Computed values

Formula	Space group	Case	Theory	Calculated Eg [eV]	experiment
monoclinic C2 N2 O5 Ti2	Cm	-	HSE06	3.37	-
cubic As1 Mg3 Rh4	Im-3m	-	r2SCAN	0.00	-
monoclinic In1 Li1 Pb2 S4	C2/m	-	HSE06 with spin-orbit coupling	1.23	-
cubic calcium nitride hydride (Ca2NH)	Fd-3m	-	HSE06	2.47	-
orthorhombic Ba1 Ru2 Sn2	Fddd	-	r2SCAN	0.00	-
Ag2GaTe2I	I-4m2	-	HSE06	0.82	-
Ca(N3)2	Ccce	-	r2SCAN	3.42	-
rutile SnO2	P42/mnm	start: r²SCAN	GW (G₀W₀@r2SCAN)	3.41	band gap = 3.6 eV (bulk)